First-principles data

Within DFT (PBEsol), a neutral O monovacancy (V_O) in Rb2Sn2O3 in R-3m, No. 166 (simulation box of 28 atoms) is found to have a calculated largest energy gap near the Fermi level of 0.474 eV and a calculated HOMO-LUMO gap of 0.474 eV.

Within WC, Bi substituting for S in Ga4Te3S in P3m1 (1 in 4) (remark: doubtful: it includes the strain energy of another functional's geometry) is found to have a ΔE_sub of 1.3 eV.

Within DFT (PBEsol), MgHfTiO5(100) in C2/m, No. 12 (t_film = 10.0 Å) is found to have a surface formation energy of 1.4 J/m².

Within DFT (PBE), ordered ZrSn0.5Ge0.5SiN4 in Pm, No. 6 is found to have a me* of 0.53 mₑ.

Within DFT (PBE), PtPdSi2(010) in Pmc2_1, No. 26 (t_film = 18.2 Å) is found to have a surface formation energy of 1.9 J/m².

Within LAK, a substitutional In impurity at the Mg site (In_Mg) (8-fold site) in ordered LiMg0.75Cd0.25 in R-3m, No. 166 (1 out of 12) is found to have a N(E) within ~0.4 eV of EF of 0.333 states/eV per atom.

The (11-20) surface of Y3C2Br in P-3m1 (7.2 Å film) was studied in DFT (PBE), where its ionization potential equals 2.6 eV.

Within PBE+D3(BJ), a nanosheet of Sr2CuO2I2 in I4/mmm, No. 139 (thickness 1 layer) is found to have a workfunction of 6.0 eV.

HfSiO4(110) in I4_1/amd, No. 141 (t_film = 4.7 Å) was studied in HSE06@PBE, where its ionization potential equals 9.1 eV.

ordered AlAs0.125P0.125Sb0.75 in Amm2, No. 38 was studied in DFT-LDA (remark: doubtful), where its directionally averaged hole effective mass (harmonic mean) equals 0.342 mₑ.

Within DFT-LDA, anatase-type ZrO2(001) (t_film = 8.1 Å) (remark: doubtful: it includes the strain energy of another functional's geometry) is found to have a surface formation energy of 1.4 J/m². As measured, ZrO2 (phase not stated) has a mean surface energy of 0.6 J/m².

Within DFT (PBEsol), the (100) surface of RhGe in Pnma (8.5 Å film) is found to have a workfunction of 4.7 eV.

Within DFT (PBE), ordered W0.5Mo0.5Ge0.5Si1.5(010) in Amm2, No. 38 (t_film = 6.9 Å) is found to have an average nearest-neighbour interatomic distance of 2.553 Å, a film thickness (nucleus to nucleus) of 5.125 Å and a shortest interatomic distance of 2.484 Å.

YAl2InN4 in Pmmm, No. 47 was studied in revPBE, where its E_f equals -0.7 eV atom⁻¹.

fluorite-type Al2Cu(110) in Fm-3m, No. 225 (t_film = 8.1 Å) was studied in DFT (PBEsol), where its workfunction equals 4.6 eV.

Within vdW-DF-cx, a neutral Te monovacancy (V_Te) in ordered Zn0.5Hg0.5Se0.5Te0.5 in Pmm2, No. 25 (32-atom supercell at +0.5% (100) epitaxial strain ({100} in tetragonal indexing), pure-element chemical potentials) (remark: doubtful: it includes the strain energy of another functional's geometry) is found to have an E_form of 2.0 eV.

Within rVV10, trigonal Se in P3_121, No. 152 is found to have a maximum zone-centre phonon frequency ω_max of the modelled cell of 217.0 1/cm.

Within DFT-LDA, a sheet of ZrNBr in R-3m (3 layers) is found to have a me* of 0.59 mₑ.

Within DFT (PBEsol), ZnTe in F-43m, No. 216 (remark: doubtful: it includes the strain energy of another functional's geometry) is found to have an E_f of -0.4 eV atom⁻¹. When it is measured, the formation enthalpy is -28.1 kcal/mol, or -0.609 eV/atom (298 K).

Within vdW-DF-cx, HfZr2CN2(001) in Immm, No. 71 (t_film = 4.9 Å) is found to have a N(E) within ~0.2 eV of EF of 0.343 states/eV per atom.

NaIn2(10-11) in P6/mmm, No. 191 (t_film = 8.3 Å) was studied in PBE+D3, where its workfunction equals 3.3 eV.

NbMo3Se5Te3 in P3m1, No. 156 was studied in r2SCAN meta-GGA, where its N(E) within ~0.4 eV of EF equals 0.236 states/eV per atom and its max. atomic spin moment ms equals 0.000 μB.

Within DFT (PBEsol), a nanosheet of ordered SnS0.5Se0.5 is found to have an ionization potential of 4.3 eV.

Within DFT (PBEsol), a sheet of NiSnBr6 in R3 (1 layer) is found to have a max. atomic spin moment ms of 1.341 μB.